Crystal	System	Functional	Remark	Result
freestanding (100)-oriented Hf<sub>0.5</sub>Zr<sub>0.5</sub>O<sub>2</sub> thin film 6 cation layers thick, cut from the ferroelectric orthorhombic Pca2_1 phase	polar along c, Hf and Zr ordered in alternate layers, after adsorption of 2 HF on each face of the 26 Å² cell	LDA on r2SCAN+rVV10 geometries	not checked against measurements; the bare film is only metastable	reaction energy per HF taken up by the bare film (negative if exothermic) -2.290 eV
freestanding HfO<sub>2</sub> membrane with (001) faces and 6 cation layers, derived from the tetragonal P42/nmc polymorph	indexed with a = 3.6 Å, b = 3.6 Å, c = 5.2 Å, 1 × (O → 2 Cl) per 25 Å² surface cell on each side	LDA on r2SCAN+rVV10 geometries	not checked against measurements; the bare film is only metastable; it may have no barrier to the lower form; only metastable	energy of the exchange reaction between the bare film and HCl, evolving H<sub>2</sub>O, per O replaced by 2 Cl (negative if exothermic) -0.787 eV
freestanding (100)-oriented nonpolar Pbcn ZrO<sub>2</sub> thin film with a thickness of 6 cation layers	indices for (a, b, c) = (5.0, 5.6, 5.2) Å, 1 H<sub>2</sub>O(ads) per 29 Å² on each side	HSE06 on r2SCAN+rVV10 geometries	the same calculation in r2SCAN+rVV10 missed its lab check; the Pbcn crystal isn't quite a minimum; the bare film is only metastable	reaction energy per H<sub>2</sub>O taken up by the bare film (negative if exothermic) -2.027 eV